DFT results

Crystal & Symmetry & Theory & Result \\
\hline
RbNaLu2O4 & P-6m2 & r2SCAN & hydrogenic donor binding energy 43.41 meV; effective Bohr radius of a hydrogenic donor 12.2 Å; ε$_{static}$ (point-charge screening) 13.5 \\
YScO$_2$ & R-3m, no. 166 & r2SCAN & density 4.12 g/cm3 \\
Zr$_2$Pd$_2$CuAu$_3$ & P2$_1$/m, no. 11 & r2SCAN & volume 17 Å3/atom \\
Sr$_4$ZrIr$_2$O$_9$ & P321, no. 150 & r2SCAN & net magnetic moment μ 0.0 μB per atom \\